First-principles data

Sr3Pd2Zn4 (C2/m) by DFT (r2SCAN) → stiffness coefficient c46 0.6 GPa